Crystal & Symmetry & Theory & Result \\
\hline
C$_2$GeNTa$_4$ & #187 & r²SCAN & R at λ = 450 nm 50 %; R at λ = 550 nm 55 %; R at λ = 633 nm 54 %; R at λ = 650 nm 54 % \\
InPt$_4$Sc$_5$ & #123 & r²SCAN & perceptual lightness L* 73; CIE a* 2; CIE b* 21; chroma in the CIE L*a*b* colour space 21 \\